First-principles data

Crystal & System & Functional & Average In–host bond length in the topmost atomic layer [Å] & Mean In–host bond length with In one atomic layer below the topmost layer [Å] & d̄(In–host), third layer, inter-row site [Å] & Mean bond length of In to its host neighbors in the third layer below a dimer row [Å] & ⟨d(In–host)⟩, layer 4, between dimer rows [Å] & Mean bond length of In to its host neighbors in the fourth layer below a dimer row [Å] \\
\hline
Ge(001)-(2×1):H & neutral In atom on Ge's site, 1.28 nm² supercell & r²SCAN+rVV10 & 2.67 & 2.61 & 2.59 & 2.58 & 2.58 & 2.54 \\